{"formula": "a shorted capacitor of polar (Pca21) Hf0.5Zr0.5O2 (001) between W(110) electrodes", "case": "8 cation planes thick, ordered alloy, bcc W strained to fit the film, abrupt single-domain model, polarization counted from cubic fluorite, with 1 O added for each outermost cation at its top interface, polarized away from the top interface", "xc": "PBEsol with a finer k-mesh on r2SCAN+rVV10 geometries", "remark": "not checked against measurements; includes any change in the interface's reconstruction", "uncorrected oxygen incorporation energy at the stoichiometric interface with respect to O2 at 0 K [eV per O added]": -3.82}
{"formula": "ferroelectric o-phase (Pca21) Hf0.5Zr0.5O2 (001) layer between two grounded Ti-terminated TiN (111) contacts", "case": "single-domain ordered alloy with 8 cation layers, abrupt contacts to rock-salt TiN strained to the film's lattice, zero of polarization at cubic fluorite, polarized away from the top contact, where 1/2 O is added per outermost cation", "xc": "LDA on r2SCAN+rVV10 geometries", "remark": "not checked against measurements; the film became distorted at an interface; the reference film became distorted at an interface; includes any change in the interface's reconstruction", "uncorrected oxygen incorporation energy at the stoichiometric interface with respect to O2 at 0 K [eV per O added]": -5.86}
{"formula": "polar Pca2_1 Hf0.5Zr0.5O2(111) slab between the (0001) faces of two ruthenium electrodes shorted together", "case": "6 cation layers, ordered alloy, hcp Ru strained to match the film, abrupt interfaces, single domain, P referenced to cubic fluorite, 1/4 extra O per outermost cation at the top interface, P pointing toward that interface", "xc": "r2SCAN+rVV10", "remark": "not checked against measurements; includes any change in the interface's reconstruction", "uncorrected oxygen incorporation energy at the stoichiometric interface with respect to O2 at 0 K [eV per O added]": -3.43}